DFT results

transition-state theory on rev-vdW-DF2//r²SCAN+rVV10 (no better than guessing on published processes) run on disordered RuO2 overlayer on Ru(0001) (3.8 OH per nm², a model of ruthenium's native oxide) versus amorphous SiO2 with 4.1 OH per square nanometre, initial uptake of dimethylbis(methylcyclopentadienyl)hafnium with no inhibitor, precursor pressure at the surface 10 Pa (remark: this method missed its lab check on sticking probabilities; first steps on ideal surfaces, not a film's selectivity; one patch of a glass that a learned potential made; the limits are for a further step that takes 1 s or no time; the slab has a lower form; this approach missed its lab check on selectivity; uptake on oxidised Ru may be too high) finished: lower bound of log10 of the oxidized-Ru-to-SiO2 uptake-rate ratio at 350 °C = 0.9, upper limit of log10 of the uptake rate on oxidised Ru over that on SiO2 at 350 °C = 2.9